First-principles data

Task: estimate the r²SCAN ΔSCF on HSE06 geometries result for an added Sb atom (bonded to 3 Si at 2.55 to 2.65 Å and 1 Hf at 3.34 Å; 0.3 Å into the Si from the interface) at a Si dangling bond (backed by three Si) with Sb in place of the Si (charge 0; 0.3 Å into the Si from the interface) in a stack of HfO2 on (001)-oriented Si (remark: atoms' shifts narrowly missed their lab check; one small model of the interface).
Answer: difference of the Sb 3d binding energy from that of gaseous SbH3 (the solid's counted from the valence band maximum of Si, and the gas's from the vacuum level) -7.80 eV